Computed values

revTPSS run on Mg3CdO4 (Pm-3m) finished: mixing energy relative to MgO and CdO in the Fm-3m structure = 134.4 meV per atom
LDA (VWN) run on ordered Mg0.5Cd0.5O (No. 123) (remark: doubtful: it includes the strain energy of another functional's geometry) finished: mixing energy relative to MgO and CdO in the Fm-3m structure = 136.2 meV per atom
PET-OMat-S (machine-learned potential) run on ordered Mg0.25Cd0.75O (No. 221) (remark: doubtful: the cell and its end members may not have kept one structure) finished: mixing energy relative to MgO and CdO in the Fm-3m structure = 90.91 meV per atom